{"compound": "Ba3InN", "space_group": "C2/m", "method": "r2SCAN+rVV10", "average Bader charge of Ba [e]": 1.15, "average Bader charge of In [e]": -1.66, "average Bader charge of N [e]": -1.78}
{"compound": "Sn7 Te10", "space_group": "R-3m", "method": "r2SCAN+rVV10", "average Bader charge of Sn [e]": 0.71, "average Bader charge of Te [e]": -0.50}